r²SCAN gives NiPdAl [P4/nbm] (superlattice with a 2 + 2 repeat) an average DOS within approximately ±0.4 eV of the Fermi level of 0.533 states/eV per atom.

GGA-PBEsol predicts that BaCoRhAs2 [I-4m2] has an average DOS within approximately ±0.4 eV of the Fermi level of 0.764 states/eV per atom.

vdW-DF-cx gives CsCl-type RhGa an average DOS within approximately ±0.4 eV of the Fermi level of 0.453 states/eV per atom.

DFT-LDA gives Fe2CuCo2NiGa2 [P-4m2] an average DOS within approximately ±0.4 eV of the Fermi level of 0.714 states/eV per atom, a spin polarization P close to the Fermi level of -45.04 % and a maximum local spin moment of 2.674 Bohr magnetons.

HSE gives BaAg2SbAs [I4mm] (1 + 1 superlattice) an average DOS within approximately ±0.4 eV of the Fermi level of 0.274 states/eV per atom.

r²SCAN predicts that Mn2CoIn [F-43m] (remark: not the ground state) has an average DOS within approximately ±0.4 eV of the Fermi level of 0.737 states/eV per atom, a spin polarization P close to the Fermi level of -45.11 % and a maximum local spin moment of 3.727 Bohr magnetons.

GGA-PBEsol gives Ti6NiPt [Pm-3] (superlattice with a 1 + 1 repeat) an average DOS within approximately ±0.4 eV of the Fermi level of 1.254 states/eV per atom.

DFT-LDA gives ZrTiGe4 [Amm2] an average DOS within approximately ±0.4 eV of the Fermi level of 0.364 states/eV per atom.

GAM predicts that Ta2S [P4/nmm] has an average DOS within approximately ±0.4 eV of the Fermi level of 0.519 states/eV per atom.

r2SCAN+rVV10 predicts that MnNi5 [Amm2] has an average DOS within approximately ±0.4 eV of the Fermi level of 0.940 states/eV per atom, a spin polarization P close to the Fermi level of -65.18 % and a maximum local spin moment of 3.595 Bohr magnetons.

DFT-LDA gives VSn [P6/mmm] an average DOS within approximately ±0.4 eV of the Fermi level of 0.809 states/eV per atom.

PBEsol+SOC gives CrCu3 [Pm-3m] (remark: not the ground state; doubtful) an average DOS within approximately ±0.4 eV of the Fermi level of 0.605 states/eV per atom, a maximum local spin moment of 3.329 Bohr magnetons and a largest orbital moment magnitude on any atom of 0.015 Bohr magnetons.

AM05 gives UBiTe [P4/nmm] an average DOS within approximately ±0.4 eV of the Fermi level of 2.350 states/eV per atom, a spin polarization P close to the Fermi level of 87.36 % and a maximum local spin moment of 2.504 Bohr magnetons.

r2SCAN+rVV10 gives NbPt2 [Immm] an average DOS within approximately ±0.4 eV of the Fermi level of 0.532 states/eV per atom.

GGA-PBEsol gives Mo4Co2CuNi [Pmm2] (superlattice with a 1 + 1 repeat) an average DOS within approximately ±0.4 eV of the Fermi level of 0.832 states/eV per atom.

GGA-PBEsol predicts that MnFePtNi3 [Pmmm] (superlattice with a 2 + 2 repeat) has an average DOS within approximately ±0.4 eV of the Fermi level of 1.224 states/eV per atom, a spin polarization P close to the Fermi level of -15.67 % and a maximum local spin moment of 3.285 Bohr magnetons.

r²SCAN predicts that Ti2Nb2MoCo3 [P4mm] (superlattice with a 2 + 2 repeat) has an average DOS within approximately ±0.4 eV of the Fermi level of 0.640 states/eV per atom, a spin polarization P close to the Fermi level of 36.03 % and a maximum local spin moment of 1.566 Bohr magnetons.

GGA-PBEsol gives MnCu4ZnInGa [P4mm] (superlattice with a 2 + 2 repeat) an average DOS within approximately ±0.4 eV of the Fermi level of 0.364 states/eV per atom, a spin polarization P close to the Fermi level of -20.28 % and a maximum local spin moment of 3.454 Bohr magnetons.

HSE predicts that ScCoC2 [Amm2] has an average DOS within approximately ±0.4 eV of the Fermi level of 0.211 states/eV per atom, a shear modulus (VRH average) of 98.32 GPa, a Hill-averaged Young's modulus of 252.6 GPa, a Voigt-Reuss-Hill Poisson ratio ν_VRH of 0.284, a polycrystalline longitudinal sound velocity of 7.950 km s⁻¹ and a polycrystalline shear wave velocity of 4.363 km s⁻¹.

r²SCAN gives ordered Mg0.5Zn1.5CoSn0.5Si0.5 [P3m1] (superlattice with a 1 + 1 repeat) an average DOS within approximately ±0.4 eV of the Fermi level of 0.392 states/eV per atom.

OFR2 gives LaNbVSi2C [P4/mmm] (superlattice with a 2 + 2 repeat) an average DOS within approximately ±0.4 eV of the Fermi level of 0.592 states/eV per atom.

rMS-RPBEl gives NbVC2 [Pmmm] (3 + 3 superlattice) an average DOS within approximately ±0.4 eV of the Fermi level of 0.485 states/eV per atom.

r²SCAN gives SrAg2Pd [Cmcm] an average DOS within approximately ±0.4 eV of the Fermi level of 0.326 states/eV per atom.

r²SCAN predicts that MnCoN2 [P-4m2] (superlattice with a 4 + 4 repeat) has an average DOS within approximately ±0.4 eV of the Fermi level of 0.705 states/eV per atom.